Formula, Functional, Remark, Result
HfS₂ (0001) deposited on Ga₂S₃ (010), r2SCAN+rVV10 with HSE06 band edges, -, valence band offset ΔE_v (positive if lower in Ga₂S₃) 0.19 eV; conduction band offset ΔE_c (positive if lower in Ga₂S₃) -0.94 eV
P4/nmm Bi2OS2(001) on P-43m Cu3NbSe4(100), r2SCAN+rVV10 with HSE06 band edges, -, valence band offset ΔE_v (positive if lower in Cu₃NbSe₄) -0.06 eV; conduction band offset ΔE_c (positive if lower in Cu₃NbSe₄) -1.54 eV
"CuAlSe₂ (101) deposited on ZnGeP₂ (101), lattice match 2", r2SCAN+rVV10, this method missed its lab check, valence band offset ΔE_v (positive if lower in ZnGeP₂) -0.10 eV; conduction band offset ΔE_c (positive if lower in ZnGeP₂) 0.02 eV
Er₂O₂Se (0001) deposited on cubic GaN (111)A, r2SCAN+rVV10 with HSE06 band edges, 4f levels left out, valence band offset ΔE_v (positive if lower in GaN) 1.49 eV; conduction band offset ΔE_c (positive if lower in GaN) 1.46 eV
"I-42d MgGeAs2(001) on I-42d CdSnP2(100), fit 3", DFT-HSE06, not checked against measurements, valence band offset ΔE_v (positive if lower in CdSnP₂) 0.20 eV
"F-43m AlSb(100) on I-42d ZnSnSb2(100), fit 3", DFT-HSE06, not checked against measurements, valence band offset ΔE_v (positive if lower in ZnSnSb₂) -0.50 eV
Cd₂GeAs₄ (001) deposited on SrCeN₂ (101̄4), r2SCAN+rVV10 with HSE06 band edges, -, valence band offset ΔE_v (positive if lower in SrCeN₂) 1.27 eV; conduction band offset ΔE_c (positive if lower in SrCeN₂) 0.03 eV
"F-43m GaP(100) on P-4m2 InGaP2(001) [zincblende (100)], fit 3", r2SCAN+rVV10 with HSE06 band edges, not checked against measurements, valence band offset ΔE_v (positive if lower in InGaP₂) -0.14 eV
MgO (100) deposited on FeSe₂ (101), r2SCAN+rVV10 with HSE06 band edges, -, valence band offset ΔE_v (positive if lower in FeSe₂) -0.97 eV; conduction band offset ΔE_c (positive if lower in FeSe₂) 4.17 eV
F-43m BP(111)B on R-3m NiBr2(0001), r2SCAN+rVV10 with HSE06 band edges, -, valence band offset ΔE_v (positive if lower in NiBr₂) 1.30 eV; conduction band offset ΔE_c (positive if lower in NiBr₂) -0.02 eV
"BeTe (100) deposited on ZnSnAs₂ (100), lattice match 3", DFT-HSE06, not checked against measurements, valence band offset ΔE_v (positive if lower in ZnSnAs₂) -0.09 eV
P213 RuSi(100) on P-3m1 BaMg2Bi2(10-11), r2SCAN+rVV10 with HSE06 band edges, this method missed its lab check, valence band offset ΔE_v (positive if lower in BaMg₂Bi₂) -0.57 eV
KNbO₃ (100) deposited on SrBi₂Ta₂O₉ (100), r2SCAN+rVV10 with HSE06 band edges, -, valence band offset ΔE_v (positive if lower in SrBi₂Ta₂O₉) 0.28 eV; conduction band offset ΔE_c (positive if lower in SrBi₂Ta₂O₉) -0.17 eV
Pnma MoO3(100) on Fd-3m C(110), r2SCAN+rVV10 with HSE06 band edges, -, valence band offset ΔE_v (positive if lower in C) -0.93 eV; conduction band offset ΔE_c (positive if lower in C) -3.03 eV
rhombohedral GeTe (112̄0) deposited on BaMg₂As₂ (101̄1), r2SCAN+rVV10 with HSE06 band edges, this method missed its lab check, valence band offset ΔE_v (positive if lower in BaMg₂As₂) 0.53 eV
Cu₂ZnGeSe₄ (001) deposited on cubic C (100), r2SCAN+rVV10 with HSE06 band edges, -, valence band offset ΔE_v (positive if lower in C) 0.83 eV; conduction band offset ΔE_c (positive if lower in C) -3.71 eV